Calculations on the (010) surface of Ta2Nb3Ru [Cmmm] (6.8 Å film) with PBEsol yield a DOS within ~0.2 eV of E_F of 1.114 states/eV per atom.